First-principles data

AlScO3 (space group Cm), -0.8% uniaxial strain along [100] | r2SCAN meta-GGA | longest distance from Al to its first shell of neighbours: 2.039 Å | mean transverse strain: 0.225 %
TaAlO4 (space group Cmmm), +1.8% shear strain between [100] and [001] | WC | lowest optical phonon at the zone centre (negative if imaginary): 101.5 cm⁻¹